Formula, Case, Method, Remark, "Change in adsorbate binding energy from the clean surface (positive = weakened, negative = strengthened) [eV]"
CH₂OH on ethylbenzene-modified Mo(321) (1.2 ethylbenzene molecules nm⁻²), "1.67 nm² cell, PhEt: ethylbenzene", rev-vdW-DF2, this method missed its lab check on clean surfaces; the clean surface's cell may differ in width, 0.07